Simulation summary

amorphous oxide with a metal composition of In:Ga:Zn = 2:1:1, O atom (bonded to 1 In, 1 Ga and 1 Zn; 2.25 Å from the defect) at interstitial H (charge -1; as a hydroxyl; nearest metals Ga at 2.4 Å, In at 2.5 Å, In at 2.6 Å, Zn at 2.7 Å and In at 3.0 Å) by r2SCAN (remark: such values missed their lab check; a learned potential made the glass; it may ionize in a larger cell; metals trap two of the electrons, and in HSE06 such forms are almost never as stable as charge +1) => ¹⁷O C_Q 4.46 MHz, quadrupole asymmetry parameter η 0.80